| Crystal | Symmetry | System | Theory | Remark | EA [eV] |
|---|---|---|---|---|---|
| AgCl6Tl2V | - | (10-10) thin film, thickness t ≈ 12 Å (ordered-cell indices), I substitution at the outermost Cl sites | hybrid DFT (HSE06) | doubtful | 4.31 |
| HfS6Zr2 | - | two-dimensional structure | hybrid DFT (HSE06) | - | 5.01 |
| HgZnS2 | - | (11-20) film, about 8 Å thick (on the ordered crystal's own axes), with Te for the outermost S | DFT (r2SCAN) | - | 3.81 |
| Po3Ra (100) | P4/mbm | 12.3 Å thick film | hybrid DFT (HSE06) | - | 3.87 |
| Cd2HgMgTe4 | - | (11-20) thin film, ~9 Å thick, outermost Te replaced by Se | DFT (PBEsol) | - | 4.38 |
| O3OsTl (10-11) | R-3 | 9.0 Å thick film | hybrid DFT (HSE06) | - | 3.58 |
| lanthanum yttrium sulfide (LaYS3) | P21/m | (100) surface, 15.6 Å thick film | DFT (PBEsol) | - | 4.54 |
| As2BaMg2 (100) | I4/mmm | 12.9 Å thick film | DFT (r2SCAN) | - | 3.18 |
| InGaSb2 | I-42d | (110) surface, 13.4 Å film | MS-PBEl | - | 3.90 |
| CsCNSe | Pnma | (010) surface, 15.9 Å film | WC | - | 1.10 |
| H2O6P2Zr | - | two-dimensional structure | DFT (PBEsol) | - | 2.21 |
| TaMoReSe6 | - | sheet | r2SCAN+D3(BJ) | - | 4.19 |
| ZnVO3 | Pnma | (100) surface, 5.1 Å film | DFT (PBEsol) | - | 3.99 |
| Cd2S2TeZn (010) | Cm | 8.3 Å thick film | r2SCAN+SOC | - | 3.77 |
| Li2PdBr6 | P-31m | sheet, 2 layers | DFT (LDA) | - | 5.86 |
| AlGaIn2S6 (010) | C2/c | 7.8 Å thick film | DFT (r2SCAN) | - | 4.86 |
| CsO2Cl | Cmcm | (100) surface, 6.5 Å film | DFT (r2SCAN) | - | 1.61 |
| Ga2Al3As2Sb3 | R3m | (11-20) surface, 6.3 Å film | DFT (PBEsol) | - | 4.93 |
| Sb5ScSe3Te6 | Cm | two-dimensional structure, number of layers: 1 | DFT (LDA) | doubtful | 4.63 |
| In4P2AsSb | P3m1 | (11-20) surface, 4.3 Å film | DFT (r2SCAN) | - | 3.53 |
| Ga2MnO8W (100) | Cmmm | 9.5 Å thick film | HSEsol | - | 6.90 |
| BaPtTe (11-20) | P63/mmc | 4.6 Å thick film | DFT (r2SCAN) | - | 2.62 |
| Al2Ga3Sb5 (100) | C2 | 4.8 Å thick film | SOGGA | - | 4.33 |
| Al3B2P4As | Cm | (010) surface, 7.1 Å film | DFT (PBEsol) | - | 4.55 |
| Hg5S2Se2Te | I-4m2 | (100) surface, 8.7 Å film | DFT (PBEsol) | - | 4.71 |
| CuPtBiS3 | P212121 | (001) surface, 6.2 Å film | vdW-DF2 | - | 4.59 |
| Ca2Au2PSb | P3m1 | (11-20) surface, 8.9 Å film | HSE12s | doubtful: this k-mesh is coarse for a metal | 2.98 |
| CdZn3S3Te | Cm | (010) surface, 7.9 Å film | DFT (PBEsol) | - | 3.69 |
| Al2In3P4Sb (11-20) | R3m | 6.2 Å thick film | DFT (PBEsol) | - | 4.85 |
| dimagnesium tricarbide (Mg2C3) | C2/m | (010) surface, 9.3 Å thick film | DFT (PBEsol) | - | 2.56 |
| AlBaIrO6 (11-20) | P312 | 5.1 Å thick film | DFT (r2SCAN) | - | 5.04 |
| antiferroelectric sodium cyanide (001) | - | 19.4 Å thick film | hybrid DFT (HSE06) | - | 2.08 |